First-principles data

r2SCAN gives the (1 0 3) face of Fe2Co [P4/mmm, No. 123] a surface energy of 2.69 J/m2.
r2SCAN+U gives LiFeTiO4 [Pnma, No. 62] a mean atomic volume of 10.8 A^3/atom.
r2SCAN+U predicts that NaCa3CeV3O13 [P21, No. 4] has a calculated minimum direct band gap of 2.25 eV.
r2SCAN gives the (0 0 1) face of Zn2I3F [Cmc21, No. 36] a surface energy of 0.06 J/m2.
r2SCAN predicts that the (301) surface of Pt8Be [I4/mmm] has a surface energy of 1.65 J/m2.
the study of doping limits (r2SCAN+rVV10, against HSE06's band edges) predicts that Li2MgSnSe4 [I-42m] has a p-type pinning level E_pin − E_VBM of 0.89 eV, an n-type doping limit below the CBM of 0.59 eV and a lower of the two doping limits, each measured into the gap from its band edge of 0.59 eV.
r2SCAN+rVV10 gives Li2Ca2MgSn2Te6 [R3m, No. 160] a compression modulus of 35 GPa.
r2SCAN gives Bi2Mg6O9 [P-1, No. 2] a density of 5.96 g cm⁻³, a formation energy with respect to competing phases of 45 meV per atom and a cohesive energy (E_coh) of 4.81 eV per atom.
r2SCAN predicts that In2GaAs3 [Imm2, No. 44] has an enthalpy of formation of -0.40 eV per atom.
r2SCAN gives LaBe12Si [C2/m] (element: Si) a surface energy of the most stable facet and termination of 0.99 J/m2, a work function of the most stable termination of the lowest-energy surface of 2.01 eV and a top-view Si coverage of the most stable facet of 50 %.
r2SCAN+rVV10 predicts that the (1 0 0) face of NaWS3 [P-1, No. 2] has a surface energy of 0.28 J/m2.
HSE06 gives Al3SbTe2 [P3m1] a calculated minimum direct band gap of 1.50 eV and a bandgap calculated with spin–orbit coupling (SOC) of 1.18 eV.